First-principles data

At the DFT-r2SCAN level, the Fd-3m silicon host with indium impurities at 3.12% occupancy of the Si site (1.5×10²¹ cm⁻³) (periodically repeated neutral dopants, lattice constants fixed at the undoped r2SCAN values, no SOC) (remark: not checked against measurements) shows a dopant scattering potential for holes (rms matrix element times cell volume, between states 0.82 Å⁻¹ apart and 0.32 eV from the band edge) of 150 eV Å³.
At the LAK on r2SCAN geometries level, Si3Ge (P-4m2) doped with gallium to 2.5×10²⁰ cm⁻³ (2.08% of the germanium sites) (ordered alloy, neutral dopants in a periodic supercell, undoped r2SCAN lattice parameters, without SOC) (remark: not checked against measurements) shows a dopant scattering potential for holes (rms matrix element times cell volume, between states 0.40 Å⁻¹ apart and 0.08 eV from the band edge) of 220 eV Å³.
At the LAK on r2SCAN geometries level, Si3Ge (P-4m2) doped with indium to 2.5×10²⁰ cm⁻³ (0.694% of the silicon sites) (ordered alloy, periodic array of neutral dopants, site beside 2 Si and 2 Ge, at the undoped r2SCAN lattice, site symmetry mm2, no spin-orbit coupling) (remark: not checked against measurements; another form is close in energy, and other methods may prefer it) shows a dopant scattering potential for holes (rms matrix element times cell volume, between states 0.40 Å⁻¹ apart and 0.08 eV from the band edge) of 330 eV Å³.
According to TASK on r2SCAN geometries, GaAs (space group F-43m) doped with 3.4×10²⁰ cm⁻³ Cd occupying 1.56% of the Ga sublattice (periodically repeated neutral dopants, lattice constants fixed at the undoped r2SCAN values, no SOC) (remark: not checked against measurements) has a dopant scattering potential for holes (rms matrix element times cell volume, between states 0.48 Å⁻¹ apart and 0.20 eV from the band edge) of 61 eV Å³.
According to TASK on r2SCAN geometries, 3C-SiC:Ga (F-43m, [Ga] = 1.5×10²¹ cm⁻³, 3.12% of Si sites) (periodically repeated neutral dopants, lattice constants fixed at the undoped r2SCAN values, no SOC) (remark: not checked against measurements) has a dopant scattering potential for holes (rms matrix element times cell volume, between states 0.72 Å⁻¹ apart and 0.16 eV from the band edge) of 43 eV Å³.
At the LAK on r2SCAN+rVV10 geometries level, WS2 (2H polytype, P63/mmc) containing 5.7×10²⁰ As atoms per cm³ on 1.56% of its S lattice sites (periodically doped bulk layered solid, neutral dopants, cell held at the pristine r2SCAN+rVV10 size and shape, no spin-orbit interaction) (remark: not checked against measurements) shows a dopant scattering potential for holes (rms matrix element times cell volume, between states 0.57 Å⁻¹ apart and 0.52 eV from the band edge) of 60 eV Å³.
At the DFT-r2SCAN level, Si3Ge (P-4m2) with In on 6.25% of the Ge sites (7.5×10²⁰ cm⁻³) (ordered alloy, periodic array of neutral dopants, at the undoped r2SCAN lattice, no spin-orbit coupling) (remark: not checked against measurements) shows a dopant scattering potential for holes (rms matrix element times cell volume, between states 0.57 Å⁻¹ apart and 0.32 eV from the band edge) of 140 eV Å³.
According to HSE06 on r2SCAN geometries, 4H-SiC (P63mc) with B on 1.56% of the Si sites (7.6×10²⁰ cm⁻³) (periodic array of neutral dopants, site beside 4 C (hexagonal), at the undoped r2SCAN lattice, site symmetry 3m, no spin-orbit coupling) (remark: not checked against measurements; another form is close in energy, and other methods may prefer it) has a dopant scattering potential for holes (rms matrix element times cell volume, between states 0.59 Å⁻¹ apart and 0.14 eV from the band edge) of 90 eV Å³.
At the HSE06 on r2SCAN geometries level, SiGe (space group F-43m) doped with 7.3×10²⁰ cm⁻³ Ga occupying 3.12% of the Si sublattice (ordered alloy, neutral dopants in a periodic supercell, undoped r2SCAN lattice parameters, without SOC) (remark: not checked against measurements) shows a dopant scattering potential for holes (rms matrix element times cell volume, between states 0.57 Å⁻¹ apart and 0.34 eV from the band edge) of 70 eV Å³.
At the TASK on r2SCAN geometries level, 3C-SiC:B (F-43m, [B] = 3.0×10²¹ cm⁻³, 6.25% of C sites) (periodically repeated neutral dopants, lattice constants fixed at the undoped r2SCAN values, no SOC) (remark: not checked against measurements) shows a dopant scattering potential for holes (rms matrix element times cell volume, between states 1.02 Å⁻¹ apart and 0.17 eV from the band edge) of 110 eV Å³.
At the LAK on r2SCAN geometries level, the Fd-3m silicon host with aluminum impurities at 3.12% occupancy of the Si site (1.5×10²¹ cm⁻³) (periodically repeated neutral dopants, lattice constants fixed at the undoped r2SCAN values, no SOC) (remark: not checked against measurements) shows a dopant scattering potential for holes (rms matrix element times cell volume, between states 0.82 Å⁻¹ apart and 0.32 eV from the band edge) of 110 eV Å³.
At the TASK on r2SCAN geometries level, GaAs (space group F-43m) doped with 8.1×10²⁰ cm⁻³ Be occupying 3.7% of the Ga sublattice (periodically repeated neutral dopants, lattice constants fixed at the undoped r2SCAN values, no SOC) (remark: not checked against measurements) shows a dopant scattering potential for holes (rms matrix element times cell volume, between states 0.64 Å⁻¹ apart and 0.34 eV from the band edge) of 13 eV Å³.
At the LAK on r2SCAN geometries level, the Fd-3m germanium host with indium impurities at 3.12% occupancy of the Ge site (1.4×10²¹ cm⁻³) (periodic charge-neutral doping, pristine r2SCAN lattice constants, SOC not included, using the L-valley conduction band edge) (remark: not checked against measurements) shows a dopant scattering potential for holes (rms matrix element times cell volume, between states 0.78 Å⁻¹ apart and 0.40 eV from the band edge) of 130 eV Å³.
According to HSE06 on r2SCAN geometries, SiGe (space group F-43m) doped with Ga to 1.5×10²¹ cm⁻³ (6.25% substitution of Ge) (ordered alloy, neutral dopants in a periodic supercell, undoped r2SCAN lattice parameters, without SOC) (remark: not checked against measurements) has a dopant scattering potential for holes (rms matrix element times cell volume, between states 0.80 Å⁻¹ apart and 0.36 eV from the band edge) of 82 eV Å³.
At the TASK on r2SCAN geometries level, SiGe (F-43m) with Al on 6.25% of the Ge sites (1.5×10²¹ cm⁻³) (ordered alloy, periodic array of neutral dopants, at the undoped r2SCAN lattice, no spin-orbit coupling) (remark: not checked against measurements) shows a dopant scattering potential for holes (rms matrix element times cell volume, between states 0.80 Å⁻¹ apart and 0.36 eV from the band edge) of 91 eV Å³.
At the HSE06 on r2SCAN+rVV10 geometries level, 2H-MoS2 (P63/mmc) with Nb on 12.5% of the Mo sites (2.3×10²¹ cm⁻³) (bulk layered crystal, periodic array of neutral dopants, at the undoped r2SCAN+rVV10 lattice, no spin-orbit coupling) (remark: not checked against measurements) shows a dopant scattering potential for holes (rms matrix element times cell volume, between states 1.14 Å⁻¹ apart and 0.90 eV from the band edge) of 66 eV Å³.
According to DFT-r2SCAN, GaAs (space group F-43m) doped with 3.4×10²⁰ cm⁻³ Mg occupying 1.56% of the Ga sublattice (periodically repeated neutral dopants, lattice constants fixed at the undoped r2SCAN values, no SOC) (remark: not checked against measurements) has a dopant scattering potential for holes (rms matrix element times cell volume, between states 0.48 Å⁻¹ apart and 0.20 eV from the band edge) of 34 eV Å³.
According to DFT-r2SCAN, InP (space group F-43m) doped with 7.3×10²⁰ cm⁻³ C occupying 3.7% of the P sublattice (periodically repeated neutral impurity, at the pure host's r2SCAN+rVV10 lattice constants, SOC not included) (remark: not checked against measurements) has a dopant scattering potential for holes (rms matrix element times cell volume, between states 0.62 Å⁻¹ apart and 0.28 eV from the band edge) of 6 eV Å³.
At the HSE06 on r2SCAN+rVV10 geometries level, MoS2 (2H polytype, P63/mmc) containing 7.7×10²⁰ Nb atoms per cm³ on 4.17% of its Mo lattice sites (periodically doped bulk layered solid, neutral dopants, cell held at the pristine r2SCAN+rVV10 size and shape, no spin-orbit interaction) (remark: not checked against measurements) shows a dopant scattering potential for holes (rms matrix element times cell volume, between states 0.66 Å⁻¹ apart and 0.62 eV from the band edge) of 100 eV Å³.
At the TASK on r2SCAN geometries level, 0.781 at.% Al-substituted Ge (Fd-3m, impurity density 3.4×10²⁰ cm⁻³) (periodic charge-neutral doping, pristine r2SCAN lattice constants, SOC not included, using the L-valley conduction band edge) (remark: not checked against measurements) shows a dopant scattering potential for holes (rms matrix element times cell volume, between states 0.48 Å⁻¹ apart and 0.28 eV from the band edge) of 42 eV Å³.
At the LAK on r2SCAN geometries level, 1.56 at.% Tl-substituted Ge (Fd-3m, impurity density 6.8×10²⁰ cm⁻³) (periodic charge-neutral doping, pristine r2SCAN lattice constants, SOC not included, using the L-valley conduction band edge) (remark: not checked against measurements) shows a dopant scattering potential for holes (rms matrix element times cell volume, between states 0.55 Å⁻¹ apart and 0.38 eV from the band edge) of 130 eV Å³.
At the r2SCAN on r2SCAN+rVV10 geometries level, MoSe2 (2H polytype, P63/mmc) containing 3.2×10²⁰ Nb atoms per cm³ on 2% of its Mo lattice sites (periodically doped bulk layered solid, neutral dopants, cell held at the pristine r2SCAN+rVV10 size and shape, no spin-orbit interaction) (remark: not checked against measurements) shows a dopant scattering potential for holes (rms matrix element times cell volume, between states 0.44 Å⁻¹ apart and 0.25 eV from the band edge) of 110 eV Å³.
At the r2SCAN on r2SCAN+rVV10 geometries level, 2H-WSe2 (P63/mmc) with V on 3.12% of the W sites (5.0×10²⁰ cm⁻³) (bulk layered crystal, periodic array of neutral dopants, at the undoped r2SCAN+rVV10 lattice, no spin-orbit coupling) (remark: not checked against measurements) shows a dopant scattering potential for holes (rms matrix element times cell volume, between states 0.95 Å⁻¹ apart and 0.27 eV from the band edge) of 47 eV Å³.
At the DFT-r2SCAN level, SiGe (space group F-43m) doped with 8.7×10²⁰ cm⁻³ Ga occupying 3.7% of the Ge sublattice (ordered alloy, neutral dopants in a periodic supercell, undoped r2SCAN lattice parameters, without SOC) (remark: not checked against measurements) shows a dopant scattering potential for holes (rms matrix element times cell volume, between states 0.65 Å⁻¹ apart and 0.43 eV from the band edge) of 41 eV Å³.
According to TASK on r2SCAN geometries, Si3Ge (P-4m2) doped with gallium to 7.5×10²⁰ cm⁻³ (2.08% of the silicon sites) (ordered alloy, periodic array of neutral dopants, site beside 2 Si and 2 Ge, at the undoped r2SCAN lattice, site symmetry mm2, no spin-orbit coupling) (remark: not checked against measurements; another form is close in energy, and other methods may prefer it) has a dopant scattering potential for holes (rms matrix element times cell volume, between states 0.57 Å⁻¹ apart and 0.32 eV from the band edge) of 86 eV Å³.
At the HSE06 on r2SCAN geometries level, heavily gallium-doped Si3Ge (P-4m2) with 4.17% silicon-site substitution (1.5×10²¹ cm⁻³) (ordered alloy, periodic array of neutral dopants, site beside 2 Si and 2 Ge, at the undoped r2SCAN lattice, site symmetry mm2, no spin-orbit coupling) (remark: not checked against measurements; another form is close in energy, and other methods may prefer it) shows a dopant scattering potential for holes (rms matrix element times cell volume, between states 0.81 Å⁻¹ apart and 0.34 eV from the band edge) of 110 eV Å³.
At the DFT-r2SCAN level, GaAs (space group F-43m) doped with 6.9×10²⁰ cm⁻³ Mg occupying 3.12% of the Ga sublattice (periodically repeated neutral dopants, lattice constants fixed at the undoped r2SCAN values, no SOC) (remark: not checked against measurements) shows a dopant scattering potential for holes (rms matrix element times cell volume, between states 0.55 Å⁻¹ apart and 0.27 eV from the band edge) of 40 eV Å³.
According to TASK on r2SCAN geometries, SiGe (space group F-43m) doped with 3.7×10²⁰ cm⁻³ Al occupying 1.56% of the Si sublattice (ordered alloy, neutral dopants in a periodic supercell, undoped r2SCAN lattice parameters, without SOC) (remark: not checked against measurements) has a dopant scattering potential for holes (rms matrix element times cell volume, between states 0.49 Å⁻¹ apart and 0.26 eV from the band edge) of 47 eV Å³.
According to DFT-r2SCAN, InAs (space group F-43m) doped with 2.8×10²⁰ cm⁻³ Mg occupying 1.56% of the In sublattice (periodically repeated neutral impurity, at the pure host's r2SCAN+rVV10 lattice constants, SOC not included) (remark: not checked against measurements) has a dopant scattering potential for holes (rms matrix element times cell volume, between states 0.45 Å⁻¹ apart and 0.17 eV from the band edge) of 21 eV Å³.
According to HSE06 on r2SCAN geometries, InP (space group F-43m) doped with 6.1×10²⁰ cm⁻³ Be occupying 3.12% of the In sublattice (periodically repeated neutral impurity, at the pure host's r2SCAN+rVV10 lattice constants, SOC not included) (remark: not checked against measurements) has a dopant scattering potential for holes (rms matrix element times cell volume, between states 0.53 Å⁻¹ apart and 0.23 eV from the band edge) of 35 eV Å³.
According to HSE06 on r2SCAN geometries, SiGe (space group F-43m) doped with 7.3×10²⁰ cm⁻³ Tl occupying 3.12% of the Si sublattice (ordered alloy, neutral dopants in a periodic supercell, undoped r2SCAN lattice parameters, without SOC) (remark: not checked against measurements) has a dopant scattering potential for holes (rms matrix element times cell volume, between states 0.57 Å⁻¹ apart and 0.34 eV from the band edge) of 150 eV Å³.
At the DFT-r2SCAN level, SiGe (space group F-43m) doped with 3.7×10²⁰ cm⁻³ B occupying 1.56% of the Ge sublattice (ordered alloy, neutral dopants in a periodic supercell, undoped r2SCAN lattice parameters, without SOC) (remark: not checked against measurements) shows a dopant scattering potential for holes (rms matrix element times cell volume, between states 0.49 Å⁻¹ apart and 0.26 eV from the band edge) of 13 eV Å³.